DFT results

At the r2SCAN meta-GGA level, tetragonal Ni₅MnSi (P4/mmm) shows an ε″ (interband, 3 eV) of 12 and an ε″ (interband, 5 eV) of 7.9. At the r2SCAN meta-GGA level, orthorhombic Ga₃CuSc₂ (Fmmm) shows an ε″ (interband, 3 eV) of 15 and an ε″ (interband, 5 eV) of 12. According to r2SCAN meta-GGA, cubic Co₄NiCuSe₈ (F4̄3m) has an ε″ (interband, 0.5 eV) of 52, an ε″ (interband, 0.75 eV) of 18, an ε″ (interband, 1 eV) of 11, an ε″ (interband, 1.25 eV) of 14, an ε″ (interband, 1.5 eV) of 20 and an ε″ (interband, 2 eV) of 18. At the r2SCAN meta-GGA level, orthorhombic Zn₄Pd₅La₂ (Fmmm) shows an ε″ (interband, 3 eV) of 11 and an ε″ (interband, 5 eV) of 6.4. According to r2SCAN meta-GGA, SrY3Rh8 (R3m) has an ε″ (interband, 0.5 eV) of 56, an ε″ (interband, 0.75 eV) of 64, an ε″ (interband, 1 eV) of 55, an ε″ (interband, 1.25 eV) of 54, an ε″ (interband, 1.5 eV) of 50 and an ε″ (interband, 2 eV) of 18. According to r2SCAN meta-GGA, Y4Pt2Zn (R-3m) has an ε″ (interband, 3 eV) of 4.7 and an ε″ (interband, 5 eV) of 10. According to r2SCAN meta-GGA, trigonal InRh₃Hf₂ (P3̄m1) has an ε″ (interband, 3 eV) of 14 and an ε″ (interband, 5 eV) of 14. According to r2SCAN meta-GGA, tetragonal Pt₃Ti₂Mg (P4/mmm) has an ε″ (interband, 3 eV) of 14 and an ε″ (interband, 5 eV) of 10. At the r2SCAN meta-GGA level, hexagonal Ni₁₂Y₂P₇ (P6̄) shows an ε″ (interband, 3 eV) of 11 and an ε″ (interband, 5 eV) of 6.8. At the r2SCAN meta-GGA level, La3Pd2Zn2Ge4 (Immm) shows an ε″ (interband, 3 eV) of 14 and an ε″ (interband, 5 eV) of 8.7. According to r2SCAN meta-GGA, YAuAl (P-62m) has an ε″ (interband, 3 eV) of 16 and an ε″ (interband, 5 eV) of 7.8. At the r2SCAN meta-GGA level, rhombohedral InRu₄Ti₃ (R3̄m) shows an ε″ (interband, 0.5 eV) of 34, an ε″ (interband, 0.75 eV) of 9.0, an ε″ (interband, 1 eV) of 8.6, an ε″ (interband, 1.25 eV) of 18, an ε″ (interband, 1.5 eV) of 27 and an ε″ (interband, 2 eV) of 37.